Crystal, Space group, Case, Theory, Result
Ge₂NiRu, No. 26, (001) plane strained biaxially by +1.2%, PET-OMat-S (machine-learned potential), atomic volume 14.5 Å3/atom
PtSbSr, No. 187, (0001) plane strained biaxially by -0.75%, PBE, lowest optical-branch frequency at the BZ center (negative for an imaginary mode) 62.88 cm-1
WMoS4, -, "sheet, -1.5% biaxial strain in its plane", r²SCAN, electron affinity 4.04 eV
BiSbO4, P21/c, -4.5% biaxial strain in the (001) plane, HSE06@PBE, computed E_gap 2.86 eV